WLi<sub>2</sub>NaF<sub>6</sub> (R-3, #148) by r2SCAN (remark: doubtful: a missing or small moment may come from starting with too little spin, or none) -> ρ<sub>calc</sub> 4.676 g/cc, average nearest-neighbor distance ⟨d<sub>NN</sub>⟩ 1.958 Å, a-axis length 5.191 Å, unit-cell parameter c 15.28 Å, average distance from the W site to its 6 nearest neighbors 2.068 Å